Simulation summary

BaCa3N2Sb2Sr2 (Fmmm) by r2SCAN → mean interatomic distance between barium and its 2 nearest neighbouring atoms 2.711 Å
Sr2Ba3CaN2Sb2 (Fmmm) by r2SCAN → mean interatomic distance between barium and its 2 nearest neighbouring atoms 2.743 Å
As2Ba3Cu2O2Sr (Pm) by HSE06 → mean interatomic distance between barium and its 2 nearest neighbouring atoms 2.738 Å, mean interatomic distance between strontium and its 2 nearest neighbouring atoms 2.701 Å